Simulation summary

| Crystal | Symmetry | Case | Functional | Result | measured |
|---|---|---|---|---|---|
| FeGeO3(OH) | Pmn21 | - | r²SCAN+U | theoretical density 5.24 g/cm³; formation energy with respect to competing phases 29 meV atom⁻¹ | - |
| monoclinic strontium iron molybdate | P2₁/c, monoclinic | - | r²SCAN+U | theoretical density 5.69 g/cm³; formation energy with respect to competing phases -9 meV atom⁻¹ | Sr2FeMoO6 (double perovskite, P4/mmm): density 5714 kg/m³ |
| Ag2BiTeI3 | Cm | - | r²SCAN+D4 | theoretical density 5.99 g/cm³ | - |
| cubic Li₃UN₃ | Pm3̄m, cubic | - | GGA-PBE | theoretical density 5.96 g/cm³; E_coh 4.87 eV atom⁻¹ | - |
| D022-Mn₃Ga | I4/mmm, tetragonal | - | GGA-PBE | theoretical density 7.70 g/cm³; formation energy with respect to competing phases -15 meV atom⁻¹; E_coh 3.66 eV atom⁻¹; density of states at the Fermi energy 0.76 per eV per atom | density 7184 kg/m³ (tetragonal, 300 K, from X-ray cell) |
| orthorhombic Yb₂NiH | Cmcm, orthorhombic | - | r²SCAN | theoretical density 9.12 g/cm³; formation energy with respect to competing phases 37 meV atom⁻¹; E_coh 3.13 eV atom⁻¹; density of states at the Fermi energy 1.17 per eV per atom | - |
| Ta2Fe3Co3 | P-4m2 | - | r²SCAN | theoretical density 11.30 g/cm³; formation energy with respect to competing phases 63 meV atom⁻¹; E_coh 5.64 eV atom⁻¹; density of states at the Fermi energy 0.45 per eV per atom | - |
| monoclinic RbBe₂CN₃ | C2/c, monoclinic | - | r²SCAN+rVV10 | theoretical density 2.63 g/cm³; formation energy with respect to competing phases 17 meV atom⁻¹; E_coh 5.22 eV atom⁻¹ | - |
| KFeTi2Se4 | R-3m | - | r²SCAN | theoretical density 4.97 g/cm³; E_coh 4.23 eV atom⁻¹; density of states at the Fermi energy 0.498 per eV per atom | - |
| triclinic potassium pyrosulphate | P1, triclinic | - | r²SCAN | theoretical density 2.37 g/cm³; E_coh 4.26 eV atom⁻¹ | K2S2O7 (monoclinic, C2/c): density 2.512 g/cm³ |
| monoclinic C₁₂N₂Br₂F₈ | C2/c, monoclinic | - | r²SCAN+rVV10 | theoretical density 2.48 g/cm³; formation energy with respect to competing phases 378 meV atom⁻¹; E_coh 5.15 eV atom⁻¹ | - |
| triclinic K₄Cu₄AlF₁₅ | P1̄, triclinic | - | r²SCAN | theoretical density 3.80 g/cm³; formation energy with respect to competing phases 20 meV atom⁻¹; E_coh 4.11 eV atom⁻¹ | - |
| rhombohedral HfNi₂CdSb₂ | R3m, rhombohedral | - | GGA-PBEsol | theoretical density 9.59 g/cm³; density of states at the Fermi energy 0.21 per eV per atom | - |
| CsCoO2 | Cmce | - | r²SCAN+U | theoretical density 4.81 g/cm³; formation energy with respect to competing phases -32 meV atom⁻¹ | - |
| monoclinic Cs₂K₄Fe₂O₅ | C2/m, monoclinic | - | r²SCAN | theoretical density 3.72 g/cm³; E_coh 3.64 eV atom⁻¹ | - |
| trigonal YbCrTeO₆ | P3̄1c, trigonal | - | r²SCAN+U | theoretical density 6.89 g/cm³; formation energy with respect to competing phases -14 meV atom⁻¹ | - |
| monoclinic Sm(OH)F₂·H₂O | Cm, monoclinic | - | vdW-DF-cx | theoretical density 4.27 g/cm³; formation energy with respect to competing phases 61 meV atom⁻¹ | - |
| orthorhombic RbHSe·H₂O | Cmc2₁, orthorhombic | - | r²SCAN+rVV10 | theoretical density 2.92 g/cm³; formation energy with respect to competing phases 17 meV atom⁻¹; E_coh 3.16 eV atom⁻¹ | - |
| PbF2 | P-62c | - | GGA-PBEsol | theoretical density 8.59 g/cm³ | PbF2 (phase not stated): density 8.24 g/cm³ (293 K, one of two values) |
| P4Se4 | C2/c | - | r²SCAN+D4 | theoretical density 3.53 g/cm³; formation energy with respect to competing phases 56 meV atom⁻¹ | - |
| monoclinic BaBi₂NiO₆ | P2₁, monoclinic | - | r²SCAN+U | theoretical density 8.41 g/cm³; formation energy with respect to competing phases 51 meV atom⁻¹ | - |
| orthorhombic dicobalt phosphide | - | - | r²SCAN | theoretical density 7.75 g/cm³; formation energy with respect to competing phases 50 meV atom⁻¹; E_coh 4.69 eV atom⁻¹; density of states at the Fermi energy 0.25 per eV per atom | density 7.5 g/cm³ (C23) |
| trigonal LaAlSi₂ | P3̄m1, trigonal | - | r²SCAN | theoretical density 4.24 g/cm³; formation energy with respect to competing phases -5 meV atom⁻¹; E_coh 4.78 eV atom⁻¹; density of states at the Fermi energy 0.29 per eV per atom | - |
| monoclinic NaFe(PO₄)F | C2/c, monoclinic | - | r²SCAN+U | theoretical density 3.53 g/cm³ | - |
| K4CuFeS4 | I222 | - | r²SCAN | theoretical density 2.63 g/cm³; formation energy with respect to competing phases 3 meV atom⁻¹; E_coh 3.48 eV atom⁻¹ | - |
| triclinic LiCuS | P1̄, triclinic | ISPIN = 1 | r²SCAN | theoretical density 3.23 g/cm³; E_coh 3.61 eV atom⁻¹ | - |
| orthorhombic ordered Cs₀.₇₅Li₀.₂₅Pb | Cmcm, orthorhombic | - | GGA-PBE | theoretical density 5.22 g/cm³; formation energy with respect to competing phases 36 meV atom⁻¹; E_coh 2.18 eV atom⁻¹; density of states at the Fermi energy 0.03 per eV per atom | - |
| tetragonal CrMoO₄ | P4̄2₁m, tetragonal | - | r²SCAN+U | theoretical density 5.53 g/cm³; formation energy with respect to competing phases -24 meV atom⁻¹ | - |
| tetragonal Ti₂MoAl | I4/mmm, tetragonal | - | r²SCAN | theoretical density 5.72 g/cm³; formation energy with respect to competing phases 7 meV atom⁻¹; E_coh 4.99 eV atom⁻¹; density of states at the Fermi energy 0.71 per eV per atom | - |
| monoclinic KFeCr₂O₈ | C2/m, monoclinic | - | r²SCAN+U | theoretical density 2.99 g/cm³; formation energy with respect to competing phases -26 meV atom⁻¹ | - |
| monoclinic Y₂CuMnO₆ | P2₁/c, monoclinic | - | r²SCAN | theoretical density 5.99 g/cm³; formation energy with respect to competing phases 6 meV atom⁻¹; E_coh 5.98 eV atom⁻¹ | - |
| hexagonal RbScCl₃ | P6₃/mmc, hexagonal | - | r²SCAN+D3 | theoretical density 2.98 g/cm³; formation energy with respect to competing phases 11 meV atom⁻¹; density of states at the Fermi energy 0.34 per eV per atom | - |